Calculated properties

1. tetragonal Al$_2$Ir$_2$Fe$_2$TiZr [P$\bar{4}$m2], Zn dopant on a Fe site, site fraction 1/8: r²SCAN+rVV10 substitution energy E$_{sub}$ 0.2 eV